According to r2SCAN+rVV10, Br4CeH2U [P-6m2] has a calculated smallest direct band-gap energy E_g,dir of 0.18 eV and a calculated energy gap including spin-orbit interaction of 0.08 eV. At the r2SCAN+rVV10 level, Co2Te6V [C2/m] shows a closest Co–Te contact distance of 2.54 Å and a closest V–Te contact distance of 2.68 Å. At the r2SCAN meta-GGA level, Ti2Ni9As [P4/mmm] shows an unscreened plasma frequency of 1.95 eV, a root-mean-square Fermi velocity of 2.16 ×10⁵ m/s, a resistivity–mean free path product (ρλ) of 29.4 ×10⁻¹⁶ Ω m², an ω_p,min of 1.24 eV, a maximum plasma frequency of 2.22 eV and a ρλ product along the best axis of 22.9 ×10⁻¹⁶ Ω m². According to r2SCAN meta-GGA, Ti [R-3m] has a CIELAB lightness of 80, a CIELAB a* of 1, a b* of 3 and a colour coordinate C* (CIELAB) of 3. According to r2SCAN meta-GGA, CaO12Rb4U3 [Im-3m] has an EFG tensor eigenvalue V_zz for Rb of 1.62 ×10²¹ V/m², a η_Q(Rb) of 0.00, a magnitude of C_Q(Rb) of 5.24 MHz, a highest NQR transition frequency for Rb of 2.62 MHz, an EFG tensor eigenvalue V_zz for Ca of 0.00 ×10²¹ V/m² and an EFG tensor eigenvalue V_zz for U of 31.0 ×10²¹ V/m². At the r2SCAN meta-GGA level, GeO5RbSb [Pna21] shows an effective mass of electrons of 0.39 m_e. According to r2SCAN shifted to the HSE06 gap, CuO6Ta2 [C2/m] has a refractive index extrapolated to infinite wavelength of 2.02, a high-frequency dielectric constant of 4.09, a refractive index n (λ = 589 nm) of 2.06, a long-wavelength refractive-index anisotropy of 0.152, a birefringence at 589 nm of 0.160 and an Abbe value of 34. At the HSE06 hybrid DFT level, NZP-type As3O12RbZr2 shows a calculated smallest direct band-gap energy E_g,dir of 6.47 eV and a calculated energy gap including spin-orbit interaction of 6.47 eV. At the r2SCAN meta-GGA level, Ba2O3Pd [Immm] shows an EFG tensor eigenvalue V_zz for Ba of -5.89 ×10²¹ V/m², a η_Q(Ba) of 0.21, a magnitude of C_Q(Ba) of 33.6 MHz and a highest NQR transition frequency for Ba of 16.9 MHz. According to r2SCAN meta-GGA, Mg2NbPt3 [P4/mmm] has an interband contribution to ε_2 at 0.5 eV of 36, an interband contribution to ε_2 at 0.75 eV of 40, an interband contribution to ε_2 at 1 eV of 37, an interband contribution to ε_2 at 1.25 eV of 41, an interband contribution to ε_2 at 1.5 eV of 38 and an interband contribution to ε_2 at 2 eV of 18. According to HSE06 hybrid DFT, Cs2Li2NpTe4 [C2/m] has a calculated smallest direct band-gap energy E_g,dir of 1.48 eV. According to r2SCAN meta-GGA, NiBe [Pm-3m] has a PDOS(E_F) of nickel 3d orbitals per eV per atom of Ni of 0.75. At the r2SCAN meta-GGA level, Ga4In3 [I4/mmm] shows a PDOS(E_F) of indium 5s orbitals per eV per atom of In of 0.13, a PDOS(E_F) of indium 5p orbitals per eV per atom of In of 0.26, a PDOS(E_F) of gallium 4s orbitals per eV per atom of Ga of 0.11 and a PDOS(E_F) of gallium 4p orbitals per eV per atom of Ga of 0.27. At the r2SCAN with spin–orbit coupling level, K2Mn3S4 [P2/c] shows a magnetocrystalline anisotropy coefficient of 0.15 MJ/m³ and an anisotropy energy E_ani of 0.067 meV per magnetic atom. At the r2SCAN+rVV10 level, Nb2NiSe6 [C2/m] shows a ħω_p (intraband, unscreened) of 1.97 eV, a minimum unscreened plasma energy over polarizations of 0.40 eV, a first (lowest) plasmon energy of 8.84 eV, a solar absorptance of an opaque sample of 62 %, a light transmittance τ_v of a 10 nm layer of 37 % and a width of the photon-energy range with hyperbolic dispersion of 0.00 eV. At the HSE06 hybrid DFT level, PdC6N4H8Cl2 [P-1] shows a calculated smallest direct band-gap energy E_g,dir of 3.72 eV and a calculated energy gap including spin-orbit interaction of 3.67 eV. According to r2SCAN meta-GGA, Al2BaO6Ti [C2/c] has a second-order elastic constant C11 of 206 GPa, a second-order elastic constant C12 of 81.2 GPa, a second-order elastic constant C13 of 74.0 GPa, a second-order elastic constant C22 of 164 GPa, a second-order elastic constant C23 of 99.5 GPa and a second-order elastic constant C33 of 204 GPa. According to r2SCAN+rVV10, fluorite-type Cl2Sr has a 3p orbital population per Cl atom (occupied states) of 5.8 and an occupied Cl 3p band center relative to the valence band maximum of -1.31 eV. According to r2SCAN meta-GGA, BaHfOS2 [P4/mmm] has a magnitude of C_Q(Hf) of 4942 MHz, a highest NQR transition frequency for Hf of 1059 MHz, an EFG tensor eigenvalue V_zz for O of -1.97 ×10²¹ V/m², a η_Q(O) of 0.00, a magnitude of C_Q(O) of 1.22 MHz and a highest NQR transition frequency for O of 0.366 MHz. At the r2SCAN meta-GGA level, Ca9In3O2 [C2/m] shows an average Bader volume of Ca of 16.3 Å³, an average Bader volume of In of 57.6 Å³ and an average Bader volume of O of 16.5 Å³. At the r2SCAN meta-GGA level, BaInO4Y [P21/c] shows a second-order elastic constant C11 of 202 GPa, a second-order elastic constant C12 of 83.9 GPa, a second-order elastic constant C13 of 99.2 GPa, a second-order elastic constant C22 of 224 GPa, a second-order elastic constant C23 of 77.1 GPa and a second-order elastic constant C33 of 187 GPa. According to r2SCAN meta-GGA, La4Au3Sn [Pmm2] has a mean atomic volume of 29.1 Å³/atom. According to r2SCAN+rVV10, RbSe6 [C2/c] has a mean atomic volume of 28.7 Å³/atom. According to r2SCAN meta-GGA, Nb8W2Mo [C2/m] has a mean atomic volume of 17.3 Å³/atom.